Calculated properties

| Crystal | Space group | Functional | Result |
|---|---|---|---|
| Na₃Mn₃CrS₈ | R3̄m, No. 166 | r2SCAN | average Bader volume per Na atom 9.3 Å3; average Bader volume per Mn atom 9.7 Å3; average Bader volume per Cr atom 9.6 Å3; average Bader volume per S atom 27.3 Å3 |
| IrIn₆Bi₂ | Amm2, No. 38 | r2SCAN+rVV10 | average Bader volume per Ir atom 23.8 Å3; average Bader volume per In atom 23.0 Å3; average Bader volume per Bi atom 33.1 Å3 |